Computed values

With r2SCAN+rVV10, we obtain for a neutral missing Y atom (next to 12 Mg and 4 Y) in CaMg₈Y₃ (No. 156) (36-atom cell, from the pure elements) (remark: doubtful: it includes the strain energy of another functional's geometry) a formation energy of 2.2 eV.
Calculations on the (110) surface of Cs3Te2Se2 (P-1) (8.8 Å film) with HSE06 yield an ionization energy of 3.6 eV.
Calculations on a Hg-on-In substitution in HfIn₂ (No. 123) (1 in 16) with rMS-RPBEl yield a density of states within about 0.4 eV of the Fermi level of 0.689 states/eV per atom.
Calculations on a neutral missing N atom (site 4 of 4) in Sc₆AlN₇ (No. 12) (42-atom cell, from the pure elements) with r2SCAN+D3(BJ)-ATM yield a formation energy of 3.5 eV.
Calculations on In substituting for Al in Mn2CoAl (F-43m) (1 in 8) with B1WC yield a calculated gap between filled and empty levels of 0.000 eV, a net spin moment of the cell of 64 μB and a largest spin moment on one atom of 3.675 μB.
With HSE06, we obtain for a neutral Zr antisite on the Pd site in Zr₂NbPd (No. 123) (32-atom cell) a density of states within about 0.4 eV of the Fermi level of 0.795 states/eV per atom.
With r2SCAN, we obtain for V₈AlGe₂(001) surface (No. 12) (16.8 Å film) (remark: doubtful: a missing or small moment may come from starting with too little spin, or none) a work function of 3.7 eV.
With TM, we obtain for an Al-on-Ni substitution in LaNiSb₂ (No. 129) (12.5% Al) a density of states within about 0.4 eV of the Fermi level of 0.559 states/eV per atom.
Calculations on an In-on-Si substitution in YAu₂Si₂ (No. 139) (1 in 10) with TM (remark: doubtful: it includes the strain energy of another functional's geometry) yield a substitution energy of 0.8 eV.
With r2SCAN+rVV10, we obtain for Cs₂P₂MnSe₆ (No. 14) a largest spin moment on one atom of 4.544 μB.
With HSEsol, we obtain for Ca₂Hf₃O₈(100) surface (No. 12) (10.5 Å film) a calculated smallest direct gap of 4.770 eV.
With vdW-DF3-opt1, we obtain for a (001)-cut slab of Hf₂Ta₃ (about 9 Å thick ({433} on the underlying cubic axes), with Zr for the outermost Hf) a density of states within about 0.2 eV of the Fermi level of 1.197 states/eV per atom.
With LAK, we obtain for a C-on-N substitution (next to 2 Mg and 4 Zr) in MgZr₄N₅ (No. 87) (1 in 15) (remark: doubtful: it includes the strain energy of another functional's geometry) a substitution energy of 2.1 eV.
Calculations on a 2D slab of Sn₂SSe₃ (No. 8) (2 layers) with LDA (remark: doubtful) yield an ionization energy of 6.2 eV.
With r2SCAN, we obtain for a Sc-on-Ba substitution in BaCaO₂ (No. 62) (1 in 8) a net spin moment of the cell of 1 μB and a largest spin moment on one atom of 0.065 μB.
With r2SCAN, we obtain for a neutral missing Ni atom (site 2 of 2) in MgNi₄O₈ (No. 166) (26-atom cell, from the pure elements) a formation energy of 5.9 eV.
With MS-PBEl, we obtain for YTiCu₆ (No. 25) a density of states within about 0.4 eV of the Fermi level of 0.558 states/eV per atom.
With PBEsol, we obtain for BaTlSb(10-10) surface (No. 186) (4.2 Å film) an electron affinity of 3.1 eV.
Calculations on a neutral W antisite on the Se site (site 3 of 6) in a sheet of PdZrWSe₆ (27-atom cell, from the pure elements) with PET-OMAD-S (machine-learned potential) yield a formation energy of 3.3 eV.
Calculations on CdSnWO₆(100) surface (No. 102) (4.8 Å film) with HISS (remark: doubtful: it includes the strain energy of another functional's geometry) yield a surface energy of 0.9 J/m².
With HSE06, we obtain for a neutral missing Sr atom (11-fold site) in Sr₆SiSn₂ (No. 157) (27-atom cell, from the pure elements) (remark: doubtful: it includes the strain energy of another functional's geometry) a formation energy of 1.9 eV.
Calculations on a neutral interstitial B atom in SrMg₈Ir₄ (No. 139) (52-atom cell) with HLE17 (remark: doubtful: the cells may differ in a second way, such as a distortion that only some of them made, so their differences needn't come from the stated change) yield a density of states within about 0.4 eV of the Fermi level of 0.468 states/eV per atom.
Calculations on beta-BaZrF₆(110) surface (15.8 Å film) with HSE06 yield a mean distance to the nearest neighbour of 2.137 Å, a distance between the film's outermost nuclei of 15.09 Å and a shortest distance between two atoms of 2.009 Å.
Calculations on Pd₄Pt₂Ge₃ (No. 38) with PET-OMat-S (machine-learned potential) yield a shear modulus (Hill average) of 35.57 GPa, a Young's modulus (Hill average) of 99.34 GPa, a highest zone-centre vibration of the computed cell of 232.0 cm⁻¹, a Poisson's ratio (Hill average) of 0.396, a longitudinal speed of sound in a polycrystal of 4.125 km/s and a transverse speed of sound in a polycrystal of 1.710 km/s.